Calculated properties

- a Si dangling bond (backed by two C and one N) near the interface of nitrided SiO2 on 4H-SiC(11-20), 0.6 Å into the 4H-SiC from interface 2, total charge 0, reaction: Si• + H2O → Si-OH + H: LC-ωPBE + transition-state theory with a kT/h prefactor (remark: one path at one site in one model; the bonds that change differ from those named; an end point may not be fully relaxed; not checked against measurements) log10 of the zero-point-corrected reverse rate per second (at 125 °C) -0.5, log10 of the zero-point-corrected reverse rate per second (at 400 °C) 5.2